With DD-r²SCAN, we obtain for Cd on Ga's site next to a vacancy of N in wurtzite GaN in P63mc (in its lowest form at each charge) (remark: not checked against measurements) a lowest principal value of the force dipole tensor at defect charge q = 0 (positive when it dilates the crystal) of 1.0 eV, an intermediate eigenvalue of the elastic dipole tensor in charge state 0 (positive for lattice expansion) of 4.5 eV and a P_1 in the 0 charge state (elastic dipole principal values ordered P_1 ≥ P_2 ≥ P_3, positive for dilatation of the crystal) of 5.6 eV.
With optB88-vdW//rev-vdW-DF2, we obtain for the reaction Ni(iPr-amd)2(g) + Al(CH3)3(g) → NiAl(s) + 2 CH3CH(CH3)NC(CH3)NC(CH3)CH3(g) + 3/2 C2H4(g) + 5/2 H2(g) (iPr-amd: N,N'-diisopropylacetamidinate) (remark: this method missed its lab check, putting depositions too far uphill) a ΔE_el for the reaction of 1.22 eV, a ΔG at 200 °C with each gas at 1 bar of -1.96 eV, a ΔG at 300 °C with each gas at 1 bar of -2.50 eV and a ΔG at 400 °C with each gas at 1 bar of -3.05 eV.
Calculations on an O atom (bonded to 1 In, 1 Ga and 1 Zn; 2.91 Å from the defect) at an O vacancy with one H 3.6 Å away (charge -1; as H on metal; the missing O was bonded to 1 Ga and 3 Zn; the metals nearest to the vacant site are Zn at 1.2 Å, Ga at 1.6 Å, Zn at 2.4 Å, Ga at 3.0 Å and Ga at 3.5 Å) in amorphous In-Ga-Zn oxide (In:Ga:Zn = 1:3:2) with HSE06 on r²SCAN geometries (remark: such values missed their lab check; a learned potential made the glass; metals trap two of the electrons, and in HSE06 such forms are almost never as stable as charge +1) yield a ¹⁷O quadrupolar coupling constant C_Q of 6.43 MHz.
Calculations on the aqueous-phase reaction in which the HO2⁻ anion oxidizes the Si-H bond of a Si(SiH3)3-H cluster used to model silicon (etchant conc. 1 M, multistep oxidation, 0 extra explicit H2O) with ωB97M-V/SMD//B3LYP-D4 (remark: this method missed its lab check; the change with temperature is unreliable; B3LYP-D4 and ωB97M-V disagree, so the saddle may be misplaced; probably too high, as this functional overestimates saddles with a long O-O bond; with so few waters the barrier may be far off) yield a Gibbs energy of activation at 80 °C taken as the largest increase from the reactants or any preceding minimum of 75.8 kJ/mol and a log10 of the per-bond transition state theory rate in s⁻¹ at 80 °C in 1 M etchant of 1.7.
With LAK on r²SCAN geometries, we obtain for an In atom (neighbours O at 2.12, 2.18, 2.19, 2.26, 2.31 and 2.46 Å; nearest metal In at 3.40 Å; 4.68 Å from the defect) at an O vacancy with one H 2.6 Å away (charge 0; as H on metal; the missing O was bonded to 3 In; the metals nearest to the vacant site are In at 2.0 Å, In at 2.1 Å, In at 2.3 Å, Zn at 3.3 Å and Zn at 3.3 Å) in amorphous In-Zn oxide (In:Zn = 5:1) (remark: a learned potential made the glass; it may ionize in a larger cell; this form is never the stable one in HSE06) a l = 0 component of the spin population in the atom's PAW augmentation sphere of 0.003 electrons, an atomic p spin population (PAW sphere) of 0.001 electrons and a d-projected spin population within the atomic PAW sphere of 0.000 electrons.
With DFT-PBEsol, we obtain for the band of the Si-C stretch of CH3 bonded to Si (one mode per cell) at the reacting site after the step SiH3CH3(g) → SiH2CH3* + H* (at the two atoms of one dimer (bare Si and bare Si)) on silicon (001) (clean, 2x1 reconstruction) (2.4 nm² surface cell) (remark: not checked against measurements; the product may have lower forms; rough, from few k-points) an integrated IR absorption intensity per cell, summed over both in-plane polarisations of 6.7 km/mol.
Calculations on the elementary step SiBrCl2* → SiCl2* + Br* on the Si-terminated ZrSi2(021) surface, axes c < a < b with r²SCAN+rVV10//rev-vdW-DF2 (remark: the same calculation in rev-vdW-DF2 missed its lab check) yield a forward activation barrier from the adsorbed reactant of 0.39 eV.
Calculations on Li incorporated on the Al sublattice in ordered In0.125Al0.875N in Cm (ordered alloy, Wyckoff position 2a, coordinated by 4 N at an average distance of 1.91 Å) with DFT-HSE06 (remark: a lower state may be missing) yield a zero-phonon line for electron capture in charge state -1 of 2.91 eV, a relaxation energy E_rel (electron capture, initial charge -1) of 0.79 eV, a ⟨ħω⟩ (e⁻ capture, initial q = -1) of 74 meV, a lower limit of the Huang-Rhys parameter for electron capture at q = -1 of 10.6, a classical activation energy for non-radiative electron capture by a centre of charge -1 of 1.44 eV and a peak emission energy E_em for electron capture at charge -1 (if radiative) of 2.13 eV.
With HSE06 on r²SCAN geometries, we obtain for a Ga atom (bonded to 4 O; 3.87 Å from the defect) at interstitial H (charge -1; as H on metal; nearest metals Ga at 1.6 Å, Ga at 2.0 Å, Ga at 2.9 Å, Ga at 3.0 Å and In at 3.1 Å) in amorphous In-Ga oxide (In:Ga = 1:2) (remark: such values missed their lab check; a learned potential made the glass; usually not the lowest form at this charge) a nuclear quadrupole coupling constant C_Q of ⁷¹Ga of -4.5 MHz.
With DD-PBE0 on HSE06 geometries, we obtain for Mn incorporated on the Si sublattice in zinc-blende Si0.5Ge0.5 (an ordered alloy, charge +1, spin 1, about Td symmetry, nucleus: Mn with 4 Ge at 2.51 Å, part of the defect and with the most spin) (remark: may be spin-contaminated) a ∫(ρ↑ − ρ↓) dV over the atom's Voronoi cell of 3.815 electrons.
Calculations on gaseous WOCl4(thf) (name: tetrachlorooxo(tetrahydrofuran)tungsten) with ωB97X-D3(BJ) yield a smallest tungsten–oxygen internuclear separation (central atom to ligand) of 1.664 Å, a longest W–O distance from the central atom to a ligand of 2.348 Å, a distance from the tungsten centre to a ligand chlorine atom of 2.306 Å, a minimum Cl-W-Cl angle of 89 degrees, a largest Cl–W–Cl bond angle of 164 degrees and a min ∠Cl-W-O of 82 degrees.
With CCSD(T)//ωB97X-D3(BJ), we obtain for the gas-phase ligand-exchange reaction ZrHCl3 + SiH4 → ZrH2Cl2 + SiH3Cl (remark: not checked against measurements) a ΔH of reaction at 298 K of 131.0 kJ/mol.